diamond cubic Si (Fd-3m), Ga on Si's site next to interstitial Fe, charge 0, spin 3/2, about C3v symmetry, nucleus: Si with 3 Si at 2.35 to 2.39 Å, 1 Ga at 2.44 Å and 1 Fe at 2.69 Å, 2.69 Å from the atom with the most spin, mean of 3 alike
functional: DD-PBE0 on HSE06 geometries
remark: the isotropic part lacks core polarization
isotropic ²⁹Si hyperfine coupling a: -9.93 MHz
axial ²⁹Si hyperfine coupling b (A∥ = a + 2b): -1.56 MHz